Na2YbGeO4 (I-42m), at 300 K / r2SCAN meta-GGA / lattice thermal conductivity (kL): 6.1 W m-1 K-1 / phonon thermal conductivity of the isotopically pure crystal: 6.2 W m-1 K-1 / lattice thermal conductivity at a grain size of 100 nm: 4.0 W m-1 K-1 / phonon thermal diffusivity Dph: 2.7 mm²/s / constant-volume heat capacity: 2.25 MJ/(m³ K) / anharmonic phonon line width in % of frequency (heat-capacity-weighted average): 2.0